Calculated properties

Si(111), with one H on each top Si atom, reaction Si-H* + SiH2(NEt2)2 → Si-SiH2(NEt2)* + HNEt2 (ligand exchange on a hydrogen-ended surface), 1.15 nm² cell
functional: r2SCAN+rVV10
remark: not checked against measurements
activation barrier (from the adsorbed state): 1.05 eV
transition-state energy (relative to the separated reactants): 0.50 eV
reverse barrier (from the adsorbed products): 0.66 eV
overall barrier (largest rise from any state to a later one, desorption included): 1.05 eV

vacuum-separated ZrO2 (112) slab containing 12 cation planes and constructed from the tetragonal structure (space group P42/nmc), indexed with a = 3.6 Å, b = 3.6 Å, c = 5.2 Å, no adsorbates
functional: r2SCAN+rVV10
remark: not checked against measurements; the k-mesh can miss a band edge
electron affinity (from the bulk band edge, mean of both faces): 2.50 eV

clean Mo(110) surface, Mo(CO)6 adsorbed on a full inhibitor layer of pyridine (bound by pyridine → C5H4N* + ½ H2; 4.6 per nm²), surface cell area 1.54 nm²
functional: transition-state theory on r2SCAN+rVV10
remark: not checked against measurements; with estimated vibrations
log10 of the rate constant of molecular desorption in s⁻¹ (150 °C): 12.5

surface decomposition of SiH2I* to SiH2* + I* on the Si termination of NbSi2(10-12)
functional: RPBE//rev-vdW-DF2
remark: not checked against measurements; a bond is so stretched that an adsorbate may be little more than its pieces
reaction energy (each species adsorbed separately): -0.51 eV

hydrogen interstitial (H_i) in a-In-Ga-Zn-O with In:Ga:Zn = 3:1:2, averaged over sites
functional: r²SCAN
remark: a learned potential made the glass; not checked against measurements; in r2SCAN it would probably ionise first at some sites
lowest single-hop barrier (charge -1, H moves among the metals): 0.83 eV

NiSi (nickel monosilicide) (space group No. 59), r2SCAN-relaxed structure, a < b < c
functional: r2SCAN + Boltzmann transport with a constant relaxation time
remark: this method missed its lab check on Hall coefficients for a constant mean free path; the mean Hall coefficient's sign depends on the scattering that is assumed
ordinary weak-field Hall coefficient at 295 K (negative if electron-like) (field along a): 2.73 ×10⁻¹⁰ m³/C
ordinary weak-field Hall coefficient at 295 K (negative if electron-like) (field along b): -0.668 ×10⁻¹⁰ m³/C
ordinary weak-field Hall coefficient at 295 K (negative if electron-like) (field along c): 1.67 ×10⁻¹⁰ m³/C
ordinary weak-field Hall coefficient at 295 K (negative if electron-like) (averaged over directions): 1.24 ×10⁻¹⁰ m³/C

hydroxylated (0001) face of hexagonal wurtzite ZnO with OH in bridging positions at 5.6 groups per nm², reaction O-H* + SiMe3(NMe2) → O-SiMe3* + HNMe2 (SiMe3(NMe2) = (dimethylamino)trimethylsilane), surface cell area 1.08 nm²
functional: HSE06-D3(BJ)//r2SCAN+rVV10
remark: r2SCAN+rVV10 missed its lab check on barriers; a lower path may exist; the polar slab has an unscreened field
transition-state energy (relative to the separated reactants): 0.01 eV

clean (-111)-oriented monoclinic HfO2 surface, surface Hf atom (bonded to 7 O; 1.4 Å below the surface's top heavy atom; one of 3 alike)
functional: r2SCAN ΔSCF on r2SCAN+rVV10 geometries
remark: its lab check passed, but had no case like this; its calibration, in a metal, may not carry over; less sure for a transition metal in a compound
core-level Hf 4f7/2 binding energy (from the vacuum level, calibrated to one measured line): 21.33 eV

one molecule of H2S on a pristine free-standing double layer of hexagonal SiO2, in its well within the opening
functional: HSE06-D3(BJ) on r2SCAN+rVV10 geometries
calculated gap between the filled and empty levels at Γ (in a periodic sheet of 84 atoms): 6.17 eV

gas-phase reaction WF6 + cyclo[OSiH2OSiH2OSiH2] → W(OSiH2OSiH2OSiH2F)F5, second reactant: a molecular model of a siloxane ring of three Si; surface modeled: silica
functional: r2SCAN-D4//ωB97X-D3(BJ)
remark: not checked against measurements; part of the path wasn't followed, so the barrier may be higher
activation enthalpy at 298 K (from separated reactants, singlet path): 68.3 kJ/mol

amorphous Al2O3 with 7.2 OH per nm², H2O adsorbed on a full inhibitor layer of bis(dimethylamino)dimethylsilane (bound by SiMe2(NMe2)2 + H* → SiC4H12N* + C2H7N; 1.8 per nm²), 1.11 nm² cell, gas at 10 Pa
functional: transition-state theory on r2SCAN+rVV10
remark: this method missed its lab check on layers' densities and losses; one patch of a glass that a learned potential made; the slab has a lower form
log10 of the equilibrium fractional coverage by the intact molecule, ignoring reactions (250 °C): -4.8

tetragonal (P42/nmc) HfO2 with Al on 12.5% of the cation sites and compensating vacancies on 3.12% of the O sites, clamped to the polar phase's (111) plane at -2% biaxial strain, in its own lowest orientation, one quasi-random Hf28Al4O62 cell
functional: r2SCAN+rVV10
remark: the tetragonal cell is distorted, and is tetragonal only on average
volume per cation site: 32.38 Å³
mean in-plane stress (positive if tensile): -4.2 GPa

reaction TiF* + H* → Ti* + HF* on N/Ti-terminated TiN(100)
functional: harmonic transition-state theory on optB88-vdW//rev-vdW-DF2
remark: the same calculation in rev-vdW-DF2 missed its lab check on barriers; a structure isn't fully relaxed; freeing the products takes more than this barrier; a reactant or product has no intact minimum
log10 of the forward rate constant in s⁻¹ (200 °C, per site at unit coverages): -10.4
log10 of the forward rate constant in s⁻¹ (300 °C, per site at unit coverages): -6.3
log10 of the forward rate constant in s⁻¹ (400 °C, per site at unit coverages): -3.4

amorphous In-Zn oxide (In:Zn = 2:1), In atom (bonded to 6 O; 2.81 Å from the defect) at an O vacancy holding one H (charge -1; as H on metal; the missing O was bonded to 3 In and 1 Zn; nearest metals Zn at 1.8 Å, In at 1.8 Å, In at 2.2 Å, Zn at 2.9 Å and In at 3.2 Å)
functional: HSE06 on r2SCAN geometries
remark: such values missed their lab check, which had only other elements; a learned potential made the glass; it may ionize in a larger cell; metals trap two of the electrons, and in HSE06 such forms are almost never as stable as charge +1; the sign means little, as η is near 1
quadrupole coupling C_Q of ¹¹⁵In: 269 MHz

Hf0.5Zr0.5O2 (polar orthorhombic Pca2₁) doped with B on 6.25% of the cation sublattice and charge-balanced by vacancies on 1.56% of O sites, cell relaxed to zero stress, single Hf15Zr15B2O63 SQS, all units switched together through Pbcm, oxygen penetrating the cation planes
functional: r2SCAN+rVV10
volume per cation site (at the transition state): 33.06 Å³
calculated band gap (at the transition state): 3.7 eV

InGaZnO4 (IGZO) (space group No. 10), gallium-zinc pair (Ga_Zn–Zn_Ga), Ga and Zn ordered in rows, charge +1, spin 1/2, about C1 symmetry, nucleus: Ga with 4 O at 1.86 to 1.90 Å, part of the defect, 4.17 Å from the atom with the most spin
functional: DD-PBE0 on HSE06 geometries
quadrupole coupling eQVzz/h of ⁶⁹Ga: 11.5 MHz
net spin on the atom (in its Voronoi cell): 0.000 electrons